Computed values

[r²SCAN] Mg6PtIn in R-3m: worst-axis ρ0λ = 17.8 ×10⁻¹⁶ Ω m²
[r²SCAN shifted to the HSE06 gap] SrZrO3 (strontium zirconate) in C2/m, No. 12: index of refraction for b-polarized light (589 nm) = 1.92, refractive index n for 589 nm light polarised at 37° to the c axis = 1.92, refractive index n at 30° from [100] (λ = 589 nm) = 1.97